Simulation summary

| compound | space group | case | theory | result |
|---|---|---|---|---|
| (1 1 0) PtAg$_{3}$Zn$_{4}$ surface | P4/mmm, #123 | t$_{film}$ = 10.2 Å | r²SCAN | mean distance to the nearest neighbour 2.649 Å; distance between the film's outermost nuclei 8.668 Å; shortest distance between two atoms 2.545 Å |
| Pd5Te2 | C2/m | (100) surface, 12.4 Å film | r²SCAN | mean distance to the nearest neighbour 2.625 Å; distance between the film's outermost nuclei 11.31 Å; shortest distance between two atoms 2.547 Å |
| Fe5Ga | C2/m | (100) surface, 6.9 Å film | r²SCAN | mean distance to the nearest neighbour 2.386 Å; distance between the film's outermost nuclei 5.650 Å; shortest distance between two atoms 2.302 Å |
| (0 1 0) Ti$_{2}$AgAl$_{3}$ surface | Cmmm, #65 | t$_{film}$ = 6.2 Å | r²SCAN | mean distance to the nearest neighbour 2.784 Å; distance between the film's outermost nuclei 4.160 Å; shortest distance between two atoms 2.784 Å |
| (1 0 0) SrLa$_{4}$Te$_{5}$ surface | I4/mmm, #139 | t$_{film}$ = 6.8 Å | r²SCAN | mean distance to the nearest neighbour 3.176 Å; distance between the film's outermost nuclei 4.867 Å; shortest distance between two atoms 3.063 Å |
| (11$\bar{2}$0) Sc$_{2}$SeS surface | R3m, #160 | t$_{film}$ = 10.9 Å | r²SCAN | mean distance to the nearest neighbour 2.548 Å; distance between the film's outermost nuclei 9.572 Å; shortest distance between two atoms 2.431 Å |
| NbWMo | - | (110) slab, thickness ≈ 8 Å, indexed as {10-10} in the underlying hexagonal cell, Ta substituted for the outermost W | PBEsol | mean distance to the nearest neighbour 2.654 Å; height between the outermost atoms 6.301 Å; distance from a replaced site to the nearest atom of the rest of the film 2.621 Å |
| (0 1 0) In$_{2}$ZrTe$_{3}$ surface | C2/m, #12 | t$_{film}$ = 6.4 Å | r²SCAN | mean distance to the nearest neighbour 2.956 Å; distance between the film's outermost nuclei 4.909 Å; shortest distance between two atoms 2.829 Å |